Simulation summary

Task: estimate the ωB97M-V//ωB97X-D3(BJ) result for the breakup of the free negative ion WFCl⁻ into WF and Cl⁻ fragments (remark: not checked against measurements; includes a large, rough spin-orbit shift; a ground state's spin is unsure).
Answer: ΔE_diss(0 K) 3.02 eV

Q: What does optB88-vdW//rev-vdW-DF2 give for MoF5 adsorbed on H-precovered Mo(110) with 10.7 H atoms per nm² (slab cell with a surface area of 1.12 nm²) (remark: the same calculation in rev-vdW-DF2 missed its lab check on clean surfaces; an adsorbed state may be short-lived)?
A: The chemisorption or physisorption energy (negative if bound) is -3.23 eV.

Task: estimate the r2SCAN molecular dynamics result for the recoil ejection of Si(NH2) from the surface of β-Si3N4(10-10) with 4.5 NH2 and 4.5 NH per nm² (kick along the outward normal to the group Si(NH2) as a whole, which has 3 Si-N bonds to the surface and whose Si lies 2.23 Å below the highest atom, 1.32 nm² cell at 0 K, one trajectory after a recoil of 18.95 eV).
Answer: out-of-plane translational kinetic energy of the Si(NH2) group at time 5.92 fs 16.59 eV, out-of-plane translational kinetic energy of the Si(NH2) group at time 11.97 fs 12.14 eV, out-of-plane translational kinetic energy of the Si(NH2) group at time 19.59 fs 7.61 eV, out-of-plane translational kinetic energy of the Si(NH2) group at time 29.4 fs 5.15 eV, out-of-plane translational kinetic energy of the Si(NH2) group at time 40.43 fs 4.52 eV and out-of-plane translational kinetic energy of the Si(NH2) group at time 52.43 fs 3.76 eV

Task: estimate the ωB97M-V//ωB97X-D3(BJ) result for the unimolecular gas-phase decomposition of the rearranged CFBrI2 monocation to CFI2⁺ + Br (remark: not checked against measurements).
Answer: ΔE_diss(0 K) 0.77 eV

Task: estimate the r2SCAN+rVV10 result for Pca2_1 ZrO2:(La,Y) with 6.25% La and 6.25% Y on the cation sublattice and 3.12% charge-compensating V_O on the O sublattice (fully relaxed, single Zr28La2Y2O62 SQS) (remark: the polar phase is strongly distorted).
Answer: O effective coordination number 3.3 and average bond length of O 2.154 angstrom

Task: estimate the HISS result for a Si dangling bond (backed by three Si, a model of the Pb1 centre) near the interface of Si(001)/Si4O5N2 interface (1.0 Å into the Si from interface 2, total charge 0, reaction: Si• + H2O → Si-OH + H) (remark: one path at one site in one model; the bonds that change differ from those named; the released atom ends up bonded, not free; not checked against measurements).
Answer: relative energy of the transition state (zero: separated neutral dangling bond and H2O gas molecule) 1.34 eV and relative energy of the final state (zero: separated neutral dangling bond and H2O gas molecule) 0.78 eV

Task: estimate the r2SCAN+rVV10 result for the reaction Al-O + CH3OH → Al-OCH3 + H-O of one molecule with one Al-O bond in amorphous Al2O3 network (single 2.08 Å bond screened for a low-energy TS, first shell of attacked Al: 5 O, of leaving O: 3 Al at 88° and 125° to the bond, molecule at the site but not yet reacted) (remark: a learned potential made the glass; other bonds change too).
Answer: distance between the attacked Al and the leaving O 2.42 angstrom, Al–O distance (attacked atom to the molecule's O) 2.11 angstrom, internuclear distance r from the transferred H to the O of the attacking molecule 1.01 angstrom and distance d(O–H) between the leaving and transferred atoms 1.61 angstrom

Q: What does rev-vdW-DF2 give for a single N-for-Ni substitution 4.3 Å under the terminating Al plane of NiAl(100) (nitrogen relaxes away from the ideal site)?
A: The h_N above the clean-surface top atomic plane is -2.81 angstrom, the N off-centering distance is 1.49 angstrom, the N–Al NN distance is 1.95 angstrom, the N–Ni NN distance is 2.00 angstrom, the partial charge on N from Bader analysis is -2.19 e and the largest atomic displacement in the host lattice is 0.55 angstrom.

Task: estimate the transition-state theory on rev-vdW-DF2//r2SCAN+rVV10 result for the reaction O-H* + Hf(NMe2)4 → O-Hf(NMe2)3* + HNMe2 (Hf(NMe2)4 = tetrakis(dimethylamido)hafnium) at a full inhibitor layer of bis(dimethylamino)dimethylsilane (bound by SiMe2(NMe2)2 + H* → SiC4H12N* + C2H7N; 1.7 per nm²) on amorphous HfO2 with 6.7 OH per nm² (1.19 nm² cell, gas at 10 Pa) (remark: not checked against measurements; from a constrained structure, not a true saddle; includes a rearrangement of the surface; one patch of a glass that a learned potential made; the top may be a constrained point on the way into the layer; with estimated vibrations).
Answer: Arrhenius E_a of the reaction from the adsorbed state at 250 °C 1.37 eV, log k (base 10, k in s⁻¹) for the surface reaction from the adsorbed state at 250 °C -5.7, log10 of the reverse rate constant in s⁻¹ at 250 °C 1.1 and log10 of the fraction of impinging molecules that react at 250 °C -18.7

Q: What does r²SCAN give for a Zn atom (neighbours O at 1.89, 1.95 and 1.97 Å; nearest metal Ga at 2.85 Å; 1.75 Å from the defect) at an O vacancy (charge +1; the missing O was bonded to 2 Ga and 1 Zn; nearest metals Zn at 1.8 Å, Ga at 1.8 Å, Ga at 2.9 Å, Ga at 3.2 Å and Ga at 3.2 Å) in non-crystalline In–Ga–Zn oxide with [In]:[Ga]:[Zn] = 1:2:1 (remark: a learned potential made the glass; this form is never the stable one in HSE06)?
A: The s-projected atomic spin population (PAW sphere) is 0.020 electrons, the p-projected spin density integrated over the atomic PAW sphere is 0.036 electrons and the d-projected spin population within the atomic PAW sphere is 0.019 electrons.

Q: What does harmonic transition-state theory on rev-vdW-DF2 give for *CH3CH(CH)OH → *CH3C(CH)OH + *H over Rh(111) (remark: this method missed its lab check on barriers)?
A: The base-10 logarithm of the forward reaction rate constant in s⁻¹ at 200 °C is 9.9, the base-10 logarithm of the forward reaction rate constant in s⁻¹ at 300 °C is 10.5, the base-10 logarithm of the forward reaction rate constant in s⁻¹ at 400 °C is 11.0 and the lg(k_rev/s⁻¹) at 300 °C, site-normalised, unit coverages is 6.6.

Q: What does RPBE//rev-vdW-DF2 give for the reaction CH2NH2* → CHNH2* + H* on Si-terminated PtSi(011) (axes b < a < c) (remark: not checked against measurements)?
A: The reaction energy E_rxn, non-interacting separate adsorbates is 0.14 eV.

Task: estimate the binary-encounter-Bethe (BEB) theory on Hartree-Fock orbitals with an ωB97M-V threshold result for gaseous InCl2(dmae) (name: dichloro(2-dimethylaminoethoxo)indium) (remark: not checked against measurements).
Answer: maximum total ionisation cross section by electron impact 22.5 Å² and electron energy at the peak of the ionisation cross section 80 eV

Task: estimate the r2SCAN+rVV10 result for Sc-substituted m-phase HfO2 (P21/c) with a Sc cation fraction of 18.8% and a compensating O-vacancy fraction of 4.69% (fully relaxed, single Hf26Sc6O61 SQS) (remark: not checked against measurements).
Answer: average high-frequency dielectric constant ε_∞ 4.46

Q: What does r²SCAN give for the Al monovacancy on the mixed Al–Lu termination of L1_2-ordered Al3Lu(111) (bulk-truncated surface) (remark: not checked against measurements; this ideal face wouldn't be stable in equilibrium)?
A: The E_f^eff at 300 °C (relative to stoichiometric bulk) is 0.71 eV.

Task: estimate the transition-state theory on rev-vdW-DF2//r2SCAN+rVV10 result for the reaction [C5H4N]* + Ru(EtCp)2 → EtCp* + [C5H4N]Ru(EtCp)* (Ru(EtCp)2 = bis(ethylcyclopentadienyl)ruthenium) at a full inhibitor layer of pyridine (bound by pyridine → C5H4N* + ½ H2; 4.7 per nm²) on bare Cu(111) (1.48 nm² cell, gas at 10 Pa) (remark: not checked against measurements; from a constrained structure, not a true saddle; the final products' energy is unknown; with estimated vibrations).
Answer: common logarithm of the net per-site reaction rate in s⁻¹ at 150 °C, competition from other reactions ignored -70.5, common logarithm of the net per-site reaction rate in s⁻¹ at 250 °C, competition from other reactions ignored -57.1 and common logarithm of the net per-site reaction rate in s⁻¹ at 350 °C, competition from other reactions ignored -48.0